| formula | symmetry | system | theory | BEEF-vdW decomposition energy ΔEd (compound minus competing-phase mixture) [meV/atom] |
|---|---|---|---|---|
| Mg2IrO4 | Imma | compare: mixture | BEEF-vdW against the same mixture relaxed again | 49 |
| Fe2PdAg | No. 129 | compare: mixture | BEEF-vdW against the same mixture relaxed again | 2 |